PBEsol+DMFT gives MoP (P-6m2) a largest persistent d-electron local moment in the paramagnet of 0.066 Bohr magnetons, an instantaneous d-shell moment (maximum over sites) of 1.715 Bohr magnetons and a quasiparticle mass enhancement of 1.090.

DFT-HSE06 predicts that ZnHfN2 (P3m1) has an average volume per atom of 12.1 A^3/atom.